First-principles data

Task: estimate the PBE0-D3(BJ) on r²SCAN+rVV10 geometries result for the reaction Si-C + HBr → Si-Br + H-C of one molecule with one Si-C bond in hydrogenated amorphous SiC with 42 atomic percent hydrogen (simulated as Si₄₀C₄₄H₆₀) (one 1.9 Å bond, chosen for its low-lying saddle point, between the attacked Si (bonded to 4 C) and the leaving C (bonded to 4 Si, at 84°, 104° and 136° to the bond)) (remark: the same calculation in r2SCAN+rVV10 missed its lab check on reaction energies; the glass is a bond-switching model).
Answer: net reaction energy E_rxn (reference: molecule in vacuum and empty glass matrix, negative values favorable) 0.08 eV